Computed values

Cd3(SH)S2Cl in P21/m / r2SCAN+rVV10 / total magnetic moment per atom 0.00 μB/atom
GeSi7C8 in P63mc, (10-12) surface / r2SCAN (remark: may be polar) / surface energy σ 3.26 J m-2
PdAl5F18 (palladium aluminum fluoride) in P-1 / r2SCAN (remark: the magnetic order is undecided) / largest local moment 0.65 Bohr magnetons / magnetisation μ_0M 0.04 T / energy gain of the FM state over the most stable alternative spin configuration 0.0 meV per magnetic atom
InHf2GeTe2 in P-3m1 / r2SCAN+rVV10 / density 8.69 g/cc / decomposition energy (negative if stable) 57 meV/atom / cohesion energy 4.86 eV/atom / DOS at E_F 0.28 per eV per atom
Sc7Ge2S6 in Fm-3m, (100) surface / r2SCAN / surface energy σ 0.71 J m-2
TlCu4S3 (thallium copper sulfide) in P4/mmm, (102) surface / r2SCAN / workfunction 4.90 eV
NbRhSi (niobium rhodium silicide) in Pnma / r2SCAN / density 8.47 g/cc / decomposition energy (negative if stable) -150 meV/atom / cohesion energy 6.45 eV/atom / DOS at E_F 0.19 per eV per atom
Li2YSiN3 in C2/m / r2SCAN+U ΔSCF, scaled to measurement (remark: in a strongly distorted host) / predicted lowest Ce³⁺ 4f → 5d excitation energy 2.16 eV
Cd3ZnO4 (cadmium zinc oxide) in Pmn21 / HSE06 / V/N 15.1 Å³/atom
CaY12Zr2TcO24 in R-3 / r2SCAN / shear elastic modulus 46 GPa / Young modulus 125 GPa
NaPt8 in C2/m / r2SCAN / bulk modulus 227 GPa
LaTiN2 (lanthanum titanium nitride) in P4/nmm / PBEsol / heat of formation -1.59 eV/atom